DFT results

formula & symmetry & system & method & heat of formation [eV per atom] \\
\hline
orthorhombic Cs$_3$BiTe$_3$ & Pnma & NM calculation & r2SCAN+rVV10 & -1.0 \\
monoclinic Cu$_2$HgGeTe$_3$S & Cm & - & r2SCAN+rVV10 & -0.2 \\
tetragonal Mg$_2$HgCdS$_4$ & I$\bar{4}$2m & - & hybrid DFT (HSE06) & -1.0 \\
Cu3InS4 & I-42m & - & DFT (r2SCAN) & -0.5 \\
monoclinic Cu$_2$ZnSiSeS$_3$ & Cm & - & hybrid DFT (HSE06) & -0.7 \\
tetragonal Zn$_2$Be$_{11}$S$_{12}$ & I$\bar{4}$m2 & - & DFT (r2SCAN) & -1.1 \\
monoclinic Y$_4$TaN$_5$ & C2/m & - & DFT (r2SCAN) & -1.8 \\
tetragonal PbLa$_2$ZnS$_5$ & I4/mcm & - & DFT (r2SCAN) & -1.7 \\
monoclinic Cd$_2$SbAs & P2$_1$/c & - & r2SCAN+rVV10 & -0.1 \\
zinc-blende GeC & F-43m & - & r2SCAN+rVV10 & 0.3 \\
monoclinic BaSbSe$_2$F & P2$_1$ & - & r2SCAN+rVV10 & -1.9 \\
cubic LiMgAs & F$\bar{4}$3m & - & hybrid DFT (HSE06) & -0.9 \\